Calculated properties

PBEsol gives NbPd12Sb2Zr (space group I4/mmm) a bulk modulus of 189 GPa.